Calculated properties

With RPBE//rev-vdW-DF2, we obtain for ZrI₄ [C2/c] (remark: not checked against measurements; has imaginary modes) a harmonic-phonon reaction enthalpy for formation from solid Zr and I2 gas (298 K, 1 bar) of -0.917 eV/atom.
With HSE06, we obtain for Sn on Ga's site with added F near the interface of amorphous Al2O3 on amorphous InGaZnO4 (2.5 Å into the amorphous InGaZnO4 from interface 1) (remark: one site in one model; includes a wider rearrangement of the stack; not checked against measurements) a passivation energy with respect to molecular F₂ for EF at midgap of amorphous InGaZnO₄ (exothermic < 0) of -2.06 eV and a passivation reaction energy with HF as source and 1/2 H₂ as by-product, EF at mid-gap of amorphous InGaZnO₄ (negative if exothermic) of 0.84 eV.